Simulation summary

Crystal  Space group  Method  Result
Co3 F8 Li2  C2/m  r2SCAN+U  total magnetic moment per atom 0.7 μB/atom
Ca1 Sn3 Te4  Cmmm  r2SCAN+rVV10  E above hull 30 meV atom⁻¹; atomisation energy per atom 3.49 eV atom⁻¹; density 5.86 g/cm^3; formation energy with SOC -0.651 eV atom⁻¹